First-principles data

hexagonal gallium nitride, Ga-site Pt, charge +2, spin 1/2, about Cs symmetry, nucleus: Ga with 4 N at 1.93 to 2.02 Å, 3.27 Å from the atom with the most spin, mean of 2 alike by PBEsol on HSE06 geometries => C_Q(⁶⁹Ga) 22.3 MHz, net spin within the atom's Voronoi cell 0.005 electrons
beta-gallium oxide, complex of Ga-site Mg and Ga-site In, charge +1, spin 1, on the Ga site with 6 O at a mean 2.00 Å and the Ga site with 6 O at a mean 2.00 Å, about C1 symmetry, nucleus: Ga with 6 O at 1.92 to 2.12 Å, 2.12 Å from the atom with the most spin by PBEsol on HSE06 geometries => C_Q(⁶⁹Ga) 16.2 MHz, net spin within the atom's Voronoi cell -0.005 electrons